Hf₄C₂AsTe (space group P6̄m2, #187) by DFT (r2SCAN) → d_NN(Hf–C) 2.33 Å, d_NN(Hf–As) 2.72 Å, d_NN(Hf–Te) 2.93 Å
SrRu₂Ga₃ (space group Cmcm, #63) by DFT (r2SCAN) → d_NN(Ru–Ga) 2.48 Å, d_NN(Sr–Ga) 3.09 Å